{"compound": "ZnSnGePAs", "space_group": "P1", "method": "HISS", "V/N [Å³/atom]": 22}